Compound  Symmetry  System  Method  Result
platinum gold zirconium oxide Pt₂Au₂ZrO₅  P2₁/m, #11  -  r2SCAN  ρ 11.59 g cm⁻³; signed distance to the hull of all other phases (positive above) 95 meV atom⁻¹; atomisation energy per atom 5.13 eV per atom; DOS at the Fermi level 0.09 per eV per atom
GeWO₅  Pc, #7  non-spin-polarized  r2SCAN+rVV10  ρ 6.99 g cm⁻³; atomisation energy per atom 5.84 eV per atom